With TPSS, we obtain for Pt2Ga3 (space group P-3m1) a density of states within about 0.2 eV of the Fermi level of 0.231 states/eV per atom.

Calculations on Fe2PtPd (space group Pmmm, orthorhombic) with DFT (PBEsol) yield a density of states within about 0.2 eV of the Fermi level of 0.643 states/eV per atom, a mean Fermi velocity of 4.472 10⁵ m/s, a spin polarisation near the Fermi level of -46.92 % and a largest spin moment on one atom of 2.941 μB.

With SCAN, we obtain for a sheet of W4Te3S5 (+1.5% biaxial strain in its plane) a density of states within about 0.2 eV of the Fermi level of 0.162 states/eV per atom.

Calculations on NaBe2Ge2 (space group P4/nmm, tetragonal) (using the CaBe2Ge2 cell parameters) with WC yield a density of states within about 0.2 eV of the Fermi level of 0.293 states/eV per atom.

Calculations on CuBiTeSe (space group Pmc21, orthorhombic) (+2% (100) biaxial strain) with DFT (PBE) (remark: doubtful) yield a density of states within about 0.2 eV of the Fermi level of 0.095 states/eV per atom.

Calculations on ZrMoGeSi3 (space group Amm2) with vdW-DF yield a density of states within about 0.2 eV of the Fermi level of 0.432 states/eV per atom.

Calculations on ZrWMo2N4 (space group P2/m, monoclinic) (1.5 GPa) with r2SCAN meta-GGA yield a density of states within about 0.2 eV of the Fermi level of 0.446 states/eV per atom.

With DFT (PBEsol), we obtain for Nb3TaN4 (space group Pm-3m, cubic) (using the Nb3VN4 cell parameters) (remark: doubtful) a density of states within about 0.2 eV of the Fermi level of 0.390 states/eV per atom.